DFT results

Re_In in rhombohedral ZnInGaO4 (space group R3m) (ordered configuration, +1 charge state, 3 unpaired spins) was studied in DFT (r2SCAN), where its nearest-neighbor Re–O distance (3 O atoms) equals 2.06 Å, its Re–O bond-stretching force constant (3 nearest O neighbours) equals 7.8 eV/Å², its d(Re–O) for the 4th–6th nearest O atoms equals 2.07 Å and its k_stretch(Re–O) for the 4th–6th nearest O equals 7.2 eV/Å².